Calculated properties

Crystal & Symmetry & Method & ΔE_f [eV atom⁻¹] \\
\hline
Ag12Zn3Ga & #123 & DFT (r2SCAN) & 0.00 \\
Mg6CuAg5 & #65 & DFT (r2SCAN) & -0.18 \\
Ca3Ir4Si4 & #217 & DFT (r2SCAN) & -0.97 \\
TlAg2IBr2 & P21/m & r²SCAN+rVV10 & -0.53 \\
ScTi2Pd9 & #123 & DFT (r2SCAN) & -0.74 \\
francium phosphide & #194 & r²SCAN+rVV10 & -0.25 \\
C16H10Cl2N2O4 & #14 & r²SCAN+rVV10 & -0.21 \\
ScZr2AgN & #123 & DFT (r2SCAN) & -0.89 \\
TbNiNpO6 & #163 & r²SCAN+U & -2.76 \\
Ca2Pd12P7 & #147 & DFT (r2SCAN) & -0.69 \\
Ag6Se2S & #136 & DFT (r2SCAN) & -0.04 \\
CsMo3I3Cl4 & P-31c & r²SCAN+U+rVV10 & -0.83 \\
LiBiSnTe3 & #156 & r²SCAN+rVV10 & -0.49 \\
copper manganese antimonide & #216 & DFT (r2SCAN) & -0.13 \\
TiMoIr6 & #123 & DFT (r2SCAN) & -0.58 \\
Ag2AuSnTe4 & #121 & r²SCAN+rVV10 & -0.07 \\
Y5SbSe5 & #12 & r²SCAN+rVV10 & -2.01 \\
Ta4SnC2P & P-6m2 & DFT (r2SCAN) & -0.61 \\
MoNiPt & #44 & DFT (r2SCAN) & -0.23 \\
Fr2Pb2S3 & #199 & r²SCAN+rVV10 & -0.88 \\
Li7AmO6 & #146 & DFT (r2SCAN) & -2.18 \\
TlAu(IO3)4 & C2 & DFT (r2SCAN) & -0.33 \\
Pd3SbO8 & #166 & DFT (r2SCAN) & -0.65 \\
La2Y3Sc & #15 & DFT (r2SCAN) & 0.09 \\
C8H9N3S & P21 & r²SCAN+rVV10 & -0.02 \\
SrCaPd2 & #38 & DFT (r2SCAN) & -0.62 \\
CaPb2SnS4 & #10 & r²SCAN+rVV10 & -1.05 \\
KTi2H2F11 & P-1 & DFT (r2SCAN) & -3.13 \\
NiNpSn2O8 & #65 & r²SCAN+U & -2.10 \\
NaInBr2 & #227 & r²SCAN+rVV10 & -1.21 \\
Y5Sb4P & #139 & r²SCAN+rVV10 & -1.46 \\
Hf4AuAlC2 & #187 & DFT (r2SCAN) & -0.77 \\